Simulation summary

* amorphous InGaZnO4 of low density (5.24 g/cm³), In atom (bonded to 6 O; 3.38 Å from the defect) at interstitial H (charge -1; as H on metal; nearest metals Ga at 1.6 Å, In at 2.0 Å, Ga at 2.9 Å, Ga at 3.1 Å and Ga at 3.1 Å): DFT-r2SCAN (remark: such values missed their lab check, which had only other elements; a learned potential made the glass; usually not the lowest form at this charge) C_Q (e²qQ/h) of ¹¹⁵In -245 MHz, electric field gradient asymmetry parameter 0.28
* α-Al2O3 [R-3c], H_i center, charge +1, C1 symmetry, local vibrational mode: the highest of 3, mainly a stretch of O-H: DFT-r2SCAN mode kinetic energy fraction on the defect H 0.94, mode kinetic energy fraction on O at 1.00 Å from the defect's H 0.06, angle between the c axis and the displacement of the defect H atom 41 °
* GB diffusion of O in the Σ5 (210)[001] symmetric tilt GB of fcc Rh: RPBE (remark: the same calculation in r2SCAN missed its lab check) solute segregation energy from the preferred site in bulk rhodium (negative for binding) -1.37 eV
* gaseous RuF, name: ruthenium monofluoride: r²SCAN-D4//ωB97X-D3(BJ) (remark: not checked against measurements; includes a large, rough spin-orbit shift; not a one-electron transition, so may not be a spectrum's first strong band) EA (vertical) 1.41 eV, vertical electron detachment energy of the anion 1.55 eV
* monoclinic HfO2(-111) with hydroxyl coverages of 2.3 OH/nm² (terminal) and 2.3 OH/nm² (bridging), reaction O-H* + O-Hf(OH)3* → (O)2Hf(OH)2* + H2O (condensation; following O-H* + HfCl4 → O-HfCl3* + HCl and then O-HfCl3* + H2O → O-HfCl2(OH)* + HCl and then O-HfCl2(OH)* + H2O → O-HfCl(OH)2* + HCl and then O-HfCl(OH)2* + H2O → O-Hf(OH)3* + HCl; the grafted Hf is bonded to two O and one OH of the surface), 1.31 nm² cell: transition-state theory on ωB97M-V//r²SCAN+rVV10 (remark: not checked against measurements; the products lie above the transition state) base-10 logarithm of the barrier-crossing rate constant in s⁻¹ at 100 °C -0.9, base-10 logarithm of the barrier-crossing rate constant in s⁻¹ at 200 °C 2.0, base-10 logarithm of the barrier-crossing rate constant in s⁻¹ at 300 °C 3.9, base-10 logarithm of the barrier-crossing rate constant in s⁻¹ at 400 °C 5.2
* ZnCl_ads → Zn_ads + Cl_ads on the (110) surface of tungsten: harmonic transition-state theory on RPBE//rev-vdW-DF2 (remark: the saddle is mainly another motion than the bond's breaking) lg(k_fwd/s⁻¹) at 200 °C 11.8, lg(k_fwd/s⁻¹) at 300 °C 11.8, lg(k_fwd/s⁻¹) at 400 °C 11.9, log10 of the reverse rate coefficient in s⁻¹ per surface site at 300 °C, for unit coverages of the reacting species 8.6
* amorphous In-Ga-Zn oxide (In:Ga:Zn = 1:1:4), O atom (bonded to 1 In and 3 Zn; 3.35 Å from the defect) at an O vacancy holding one H (charge -1; as H on metal; the missing O was bonded to 1 Ga and 3 Zn; nearest metals Ga at 1.7 Å, Zn at 2.0 Å, Zn at 2.5 Å, Zn at 2.6 Å and Zn at 3.3 Å): DFT-r2SCAN (remark: not checked against measurements; a learned potential made the glass; it may ionize in a larger cell; metals trap two of the electrons, and in HSE06 such forms are almost never as stable as charge +1; includes a lasting rearrangement of the glass; without the cell's charged background, about 0.2 eV higher per unit of positive charge; with the core hole its sign may differ) initial-state contribution to the O 1s binding energy shift from the average over O atoms in the defect-free film -0.78 eV, change in the atom's initial-state O 1s binding energy on introducing the defect -0.46 eV
* Ru at the coincidence-site interface formed by Cu(111) and 3C-SiC(-1-1-1) with C termination, one solute atom per 0.72 nm², matched at 13:9 surface cells, rotated by 13.9°, SiC strained by -1.4% and -1.4%: DFT-r2SCAN (remark: this method missed its lab check; an idealized interface, with no sites tried inside the SiC; includes a transfer of charge that parted faces wouldn't have) Rice-Wang embrittlement energy per solute atom, signed negative for embrittlers and positive for cohesion enhancers, solute ending up on the SiC fracture surface 0.33 eV, change in interfacial work of separation ΔW_sep per area, solute on the SiC side after fracture 0.07 J/m2
* Pca2₁ Hf0.5Zr0.5O2 with Gd on 3.12% and Ta on 3.12% of the cation sites, stress-free, one quasi-random Hf15Zr15GdTaO64 cell, single domain, axis 1 the long one and 3 along the polarization as counted from fluorite: r²SCAN+rVV10 clamped-ion piezoelectric stress constant e33 0.64 C/m², internal-relaxation part of the piezoelectric stress coefficient e33 -2.23 C/m², clamped-ion component C33 of the elastic tensor 436 GPa
* amorphous MoO3 with 4.1 OH per nm² (a model of molybdenum's native oxide), reaction Ru(dmpd)2 → C14H21Ru* + H* (by C-H scission; Ru(dmpd)2 = bis(2,4-dimethylpentadienyl)ruthenium), 1.46 nm² cell: r²SCAN+rVV10 (remark: this method missed its lab check on barriers; from a constrained structure, not a true saddle; its electronic state is in doubt; one patch of a glass that a learned potential made) ΔE‡ relative to the separated reactants 0.24 eV
* SiH(CH3)3 + SiH2 → CH3SiH2SiH(CH3)CH3 (insertion, gas phase): PBE0-D3(BJ)//ωB97X-D3(BJ) (remark: the same calculation in ωB97M-V missed its lab check on activation energies) 298 K activation enthalpy for the singlet channel measured from the separated-reactant asymptote 15.7 kJ/mol
* amorphous SiO2 surface with an OH density of 4.1 nm⁻², reaction O-H* + Hf(NEtMe)4 → O-Hf(NEtMe)3* + HNEtMe (Hf(NEtMe)4 = tetrakis(ethylmethylamido)hafnium) at a full inhibitor layer of trimethoxy(propyl)silane (bound by Si(nPr)(OMe)3 + H* → SiC5H13O2* + CH4O; 2.8 per nm²), less one molecule per cell,, 1.45 nm² cell, gas at 10 Pa: transition-state theory on ωB97M-V//r²SCAN+rVV10 (remark: not checked against measurements; from a constrained structure, not a true saddle; one patch of a glass that a learned potential made; the slab has a lower form; with estimated vibrations) log10 of the backward rate constant (s⁻¹) at 250 °C 3.3, lg of the reactive collision probability at the surface at 250 °C -2.2
* (Sc, H) co-doped anatase TiO2 (2 Sc_Ti + 2 H_i in 8 f.u.), lowest arrangement found, stress-free, space group P-1, the ideal anatase cell's axes a ≤ b: DFT (LDA) (remark: not checked against measurements) lattice constant a 3.768 Å, cell length b 3.781 Å, lattice parameter c 9.718 Å, formula-unit volume 34.60 Å³, maximum angular distortion of the unit cell from 90° 1.1 °
* the reaction CH3CH(CH3)NCH* → CH3CH(CH2)NCH* + H* on Al/Co-terminated CoAl(110): r²SCAN+rVV10//rev-vdW-DF2 (remark: not checked against measurements; the slab's lower magnetic state isn't used) reaction energy for separately adsorbed reactants and products -0.33 eV
* 3C-SiC, Sr_C center, charge +4: DFT-PBEsol (remark: from a small supercell, whose images affect the defect strongly; rough, as an atom is too loosely held to be harmonic) Sr–Si bond-stretching force constant (4 nearest Si neighbours) 7.3 eV/Å²
* reaction Cu(dmap)2* → Cu(CH3N(CH3)CH2C(CH3)O)(dmap)* + H* on Cu(111), dmap: 1-dimethylamino-2-propoxide: rev-vdW-DF2 (remark: this method puts whole depositions too far uphill) reaction energy for separately adsorbed reactants and products 0.14 eV
* a free-standing (100) film of 3 cation layers cut from monoclinic (P21/c) ZrO2, bare: one-shot HSE06 on r²SCAN+rVV10 orbitals and geometries (remark: this method missed its lab check; the k-mesh can miss a band edge) ionisation energy from the bulk band edge (face with the higher vacuum level) 8.66 eV, ionization energy (IE) from the bulk VBM to the lower of the two faces' vacuum levels 7.49 eV
* c-Si, Au_Si center, charge 0, spin 1/2, about C1 symmetry, nucleus: Si with 4 Si at 2.35 to 2.36 Å, 5.96 Å from the atom with the most spin: r²SCAN on HSE06 geometries (remark: not the lowest state that a search found; the ground state is unsure) Voronoi spin population of the atom 0.030 electrons
* amorphous indium gallium zinc oxide with an atomic ratio of In:Ga:Zn = 1:1:2, O atom (bonded to 2 In and 2 Zn at 1.96 to 2.30 Å), defect-free, quenched sample 1: HSE06 on r²SCAN geometries (remark: such values missed their lab check; a learned potential made the glass) C_Q(¹⁷O) -1.95 MHz
* gas-phase dissociation Ti(NH2)3(NMe2)⁻ → Ti(NH2)2(NMe2) + NH2⁻: ωB97M-V//ωB97X-D3(BJ) (remark: not checked against measurements) ΔE of dissociation at 0 K 3.27 eV
* gaseous MoF5, name: molybdenum pentafluoride: binary-encounter-Bethe (BEB) theory on Hartree-Fock orbitals with an ωB97M-V threshold (remark: not checked against measurements; Hartree-Fock's electronic state may differ from DFT's) 100 eV total electron ionisation (EI) cross-section 7.73 Å², 200 eV total electron ionisation (EI) cross-section 7.43 Å², 500 eV total electron ionisation (EI) cross-section 5.08 Å², 1000 eV total electron ionisation (EI) cross-section 3.28 Å²
* clean Ru(0001) surface, RuO4 adsorbed on a full inhibitor layer of bis(dimethylamino)dimethylsilane (bound by SiMe2(NMe2)2 → SiC6H17N2* + ½ H2; 1.9 per nm²), 1.57 nm² cell: transition-state theory on rev-vdW-DF2//r²SCAN+rVV10 (remark: not checked against measurements; the adsorbed precursor is ionized, so this holds only at about one per cell; with estimated vibrations) molecular desorption activation energy from the local Arrhenius slope at 250 °C 1.19 eV, base-10 logarithm of the rate constant for desorption of the intact molecule in s⁻¹ at 150 °C 1.2, base-10 logarithm of the rate constant for desorption of the intact molecule in s⁻¹ at 250 °C 4.0, base-10 logarithm of the rate constant for desorption of the intact molecule in s⁻¹ at 350 °C 5.8
* interstitial H atom near the interface of a SiO2 layer on Si(111), 0.1 Å into the amorphous SiO2 from interface 2, bonded to 2 Si at charge +1, bonded to 1 Si at charge -1: DFT-HSE06 (remark: one site in one model) net spin polarization N↑ − N↓ in charge state +1 0.00 μ_B, nearest-neighbour distance of the H atom (H–Si), q = +1 1.61 Å, IAO charge on the hydrogen atom (q = +1) -0.14 e
* (Mg, Si)-codoped w-AlN with Mg on 16.7% and Si on 16.7% of cation sites, (0001) film at +2% biaxial strain, one quasi-random Al32Mg8Si8N48 cell: DFT-PBEsol (remark: the same calculation in r2SCAN+rVV10 missed its lab check) ε∞ (E ⊥ c) 4.67, optical dielectric constant along the c-axis 4.85